cubic Laves phase LuIr2 (100) grown on orthorhombic As2O5 (100) by r²SCAN+rVV10 (remark: this method failed a lab check: work of separation) => work of separation 3.91 J m⁻²
Sb(0001) on SnO(001) (litharge structure) by r²SCAN+rVV10 (remark: this method failed a lab check: a work of adhesion's change between two substrates) => work of separation 0.33 J m⁻², W_ad (capped at 2γ_metal) 0.33 J m⁻², θ_c 85 °
R-3m HgIn(10-14) on P63/mmc Ti2AlC(0001) by r²SCAN+rVV10 => work of separation 3.06 J m⁻², shortest distance across the interface 2.81 Å, contact potential difference -0.61 eV
rhombohedral Ni3S2 (10-11) grown on hexagonal Pt2B (0001) by r²SCAN+rVV10 => work of separation 2.20 J m⁻², shortest distance across the interface 2.31 Å, contact potential difference -0.72 eV
Cd (0001)–Ta-terminated tungsten carbide-type TaN (0001) interface by r²SCAN+rVV10 => work of separation 2.95 J m⁻², W_ad (capped at 2γ_metal) 0.92 J m⁻², θ_c 0 °, interfacial distance 2.49 Å
F-43m GaAs(110) on Amm2 BaTiO3(010) by r²SCAN+rVV10 => work of separation 1.14 J m⁻², shortest distance across the interface 1.97 Å, dipole-induced potential shift at the interface 1.65 eV
orthorhombic Nb3B4 (001) grown on cubic RuSi (110) by r²SCAN+rVV10 (remark: this method failed a lab check: work of separation) => work of separation 4.41 J m⁻²
cubic AlP (110) grown on hexagonal WSe2 (0001) by r²SCAN+rVV10 => work of separation 0.24 J m⁻², shortest distance across the interface 3.43 Å, dipole-induced potential shift at the interface 0.06 eV
rhombohedral CaCN2 (01-12) grown on α-B6O (01-12) by r²SCAN+rVV10 => work of separation 1.53 J m⁻², shortest distance across the interface 1.56 Å, dipole-induced potential shift at the interface -2.14 eV
Pnma NiGe(001) on Pm-3m TbZn(100) by r²SCAN+rVV10 => work of separation 3.16 J m⁻², shortest distance across the interface 2.82 Å, contact potential difference 1.33 eV
Ir(111) on Y2Si2O7(110) (thortveitite structure) by r²SCAN+rVV10 (remark: this method failed a lab check: a work of adhesion's change between two substrates) => work of separation 1.12 J m⁻², W_ad (capped at 2γ_metal) 1.12 J m⁻², θ_c 128 °
monoclinic Pt5Se4 (001) grown on cubic Co2MnSi (110) by r²SCAN+rVV10 => work of separation 2.00 J m⁻², shortest distance across the interface 2.45 Å, contact potential difference 0.66 eV
Pnma Sr2Si(010) on P-3m1 BaMg2Bi2(0001) by r²SCAN+rVV10 => work of separation 1.13 J m⁻², shortest distance across the interface 2.57 Å, dipole-induced potential shift at the interface -0.46 eV
R-3c Ni3C(10-14) on P-3m1 Ni2In3(01-11) by r²SCAN+rVV10 => work of separation 3.18 J m⁻², shortest distance across the interface 2.31 Å, contact potential difference 0.09 eV
bcc Cs (110) grown on orthorhombic Na2PtO2 (001) by r²SCAN+rVV10 (remark: this method failed a lab check: work of separation) => work of separation 0.41 J m⁻²
NiAl (110)–polar orthorhombic hafnia-type HfO2 (100) interface by r²SCAN+rVV10 (remark: this method failed a lab check: a work of adhesion's change between two substrates) => work of separation 1.15 J m⁻², W_ad (capped at 2γ_metal) 1.15 J m⁻², θ_c 115 °
cubic PbSe (111) grown on rhombohedral NaHoS2 (0001) by r²SCAN+rVV10 => work of separation 0.76 J m⁻², shortest distance across the interface 2.74 Å, dipole-induced potential shift at the interface 1.95 eV
hexagonal TaB2 (10-11) grown on tetragonal CuGaTe2 (110) by r²SCAN+rVV10 (remark: this method failed a lab check: work of separation) => work of separation 1.09 J m⁻²
Ir (111)–LaInO3 (001) interface by r²SCAN+rVV10 (remark: this method failed a lab check: a work of adhesion's change between two substrates) => work of separation 1.99 J m⁻², W_ad (capped at 2γ_metal) 1.99 J m⁻², θ_c 108 °
Cmcm YGe(010) on Pm-3m CoAl(110) by r²SCAN+rVV10 => work of separation 2.93 J m⁻², shortest distance across the interface 2.32 Å, contact potential difference -0.65 eV
Pnma Ni2Si(001) on I41/amd Sn(100) by r²SCAN+rVV10 => work of separation 2.29 J m⁻², shortest distance across the interface 2.56 Å, contact potential difference 0.62 eV
cubic ScPtSb (110) grown on antifluorite K2S (111) by r²SCAN+rVV10 => work of separation 0.57 J m⁻², shortest distance across the interface 2.53 Å, dipole-induced potential shift at the interface 2.33 eV
Cu(111) on NaTaO3(120) (orthorhombic perovskite structure) by r²SCAN+rVV10 (remark: this method failed a lab check: a work of adhesion's change between two substrates) => work of separation 0.54 J m⁻², W_ad (capped at 2γ_metal) 0.54 J m⁻², θ_c 135 °
monoclinic YTaO4 (010) grown on rhombohedral RbSmO2 (10-14) by r²SCAN+rVV10 => work of separation 1.04 J m⁻², shortest distance across the interface 2.23 Å, dipole-induced potential shift at the interface 2.53 eV
tetragonal Ca4As2O (001) grown on trigonal CaSb2O6 (10-12) by r²SCAN+rVV10 => work of separation 1.57 J m⁻², shortest distance across the interface 2.21 Å, dipole-induced potential shift at the interface -0.77 eV
tetragonal MoO2 (001) grown on tetragonal Ca4Sb2O (001) by r²SCAN+rVV10 (remark: this method failed a lab check: work of separation) => work of separation 1.69 J m⁻²
tetragonal Pb2ZrTiO6 (110) [perovskite (100)] grown on tetragonal PbTiO3 (100) by r²SCAN+rVV10 => work of separation 2.31 J m⁻², shortest distance across the interface 2.01 Å, dipole-induced potential shift at the interface -0.17 eV
tetragonal Ba2HfS4 (110) grown on trigonal SrMg2As2 (10-11) by r²SCAN+rVV10 => work of separation 0.79 J m⁻², shortest distance across the interface 2.45 Å, dipole-induced potential shift at the interface 0.86 eV
t-ZrO2 (101) grown on monoclinic V2O5 (001) by r²SCAN+rVV10 => work of separation 0.51 J m⁻², shortest distance across the interface 2.32 Å, dipole-induced potential shift at the interface 0.07 eV
hexagonal Si3N4 (0001) grown on antifluorite Na2O (111) by r²SCAN+rVV10 => work of separation 3.27 J m⁻², shortest distance across the interface 1.66 Å, dipole-induced potential shift at the interface 4.10 eV
hexagonal WSe2 (0001) grown on orthorhombic LaBO3 (011) by r²SCAN+rVV10 => work of separation 0.40 J m⁻², shortest distance across the interface 3.31 Å, dipole-induced potential shift at the interface 0.17 eV
hexagonal YB2 (10-11) grown on trigonal La2O3 (0001) by r²SCAN+rVV10 (remark: this method failed a lab check: work of separation) => work of separation 1.35 J m⁻²